DFT results

At the vdW-DF2 level, Y4TiP5 in I4/m (remark: doubtful: it includes the strain energy of another functional's geometry) shows an E_f of -1.50 eV atom⁻¹. At the DFT-PBEsol level, CoNi2Si4 in R-3m shows an E_f of -0.46 eV atom⁻¹.